{"formula": "VAu2", "sg": "I4/mmm", "xc": "LDA", "remark": "not the ground state", "average DOS within approximately ±0.2 eV of the Fermi level [states/eV per atom]": 1.079, "average electron speed at the Fermi level [10⁵ m/s]": 1.994, "spin polarisation near the Fermi level [%]": 66.60, "highest spin moment of any atom [μB]": 1.236}
{"formula": "Mg₃PtAl₃Ge₂", "sg": "#189", "xc": "HISS", "average DOS within approximately ±0.2 eV of the Fermi level [states/eV per atom]": 0.158}
{"formula": "TaNbMn₂", "sg": "#123", "xc": "LDA", "average DOS within approximately ±0.2 eV of the Fermi level [states/eV per atom]": 0.319, "average electron speed at the Fermi level [10⁵ m/s]": 4.409}
{"formula": "La₃CuGe₃", "sg": "#44", "case": "-3% biaxial (001) strain at constant perpendicular cell length", "xc": "r²SCAN", "average DOS within approximately ±0.2 eV of the Fermi level [states/eV per atom]": 0.724, "total energy per atom referenced to zero strain [meV/atom]": 24.01, "mean in-plane normal stress in the tension-positive convention [GPa]": -5.447}
{"formula": "ZrTiSi", "sg": "I4/mmm", "case": "-1.2% biaxial strain in the (001) plane", "xc": "v2-sregTM", "average DOS within approximately ±0.2 eV of the Fermi level [states/eV per atom]": 0.891}
{"formula": "NbIr₃", "sg": "#221", "case": "at 2 GPa", "xc": "HSE", "average DOS within approximately ±0.2 eV of the Fermi level [states/eV per atom]": 0.234, "average electron speed at the Fermi level [10⁵ m/s]": 8.402}
{"formula": "CaNiGe", "sg": "P4/nmm", "xc": "GGA-PBEsol", "average DOS within approximately ±0.2 eV of the Fermi level [states/eV per atom]": 0.716, "free-carrier plasma energy averaged over all directions [eV]": 4.242, "basal-plane Drude plasma energy ħω_p [eV]": 4.754, "bare c-axis plasma frequency ω_p,c [eV]": 2.961, "ρ_0λ averaged over transport directions [10⁻¹⁶ Ω m²]": 11.80, "ab-plane ρ × λ [10⁻¹⁶ Ω m²]": 9.290}
{"formula": "TiNi₃", "sg": "#221", "case": "with the lattice vectors of TiIr₃", "xc": "GGA-PBEsol", "remark": "doubtful: the average over energy may be far from the value at the Fermi level itself, and can even change the other way", "average DOS within approximately ±0.2 eV of the Fermi level [states/eV per atom]": 1.005, "average electron speed at the Fermi level [10⁵ m/s]": 1.181}
{"formula": "SrLaIr4Ge4", "sg": "Cmmm", "xc": "vdW-DF-C09", "average DOS within approximately ±0.2 eV of the Fermi level [states/eV per atom]": 0.361}
{"formula": "antiperovskite Er₃InN", "xc": "GGA-PBEsol", "average DOS within approximately ±0.2 eV of the Fermi level [states/eV per atom]": 2.641, "spin polarisation near the Fermi level [%]": -92.63, "highest spin moment of any atom [μB]": 2.557}
{"formula": "Ti₃NbGa₂N₂", "sg": "#156", "xc": "BEEF-vdW", "average DOS within approximately ±0.2 eV of the Fermi level [states/eV per atom]": 0.517}
{"formula": "LaAuZnGa₂", "sg": "#119", "xc": "AM05", "average DOS within approximately ±0.2 eV of the Fermi level [states/eV per atom]": 0.356}